Simulation summary

Formula  Space group  Case  Functional  Cell parameter a [angstrom]  Unit cell dimension b [angstrom]  Lattice parameter c [angstrom]  Crystallographic density D_x [g/cm³]  avg. NN distance r_NN [angstrom]  Minimum first-shell coordination distance d_min of Nb [angstrom]
monoclinic Ta2Nb2V2C5N  Pm, no. 6  (001)-plane biaxial strain: +2%  GGA-PBEsol  5.136  5.947  4.987  9.074  2.087  2.154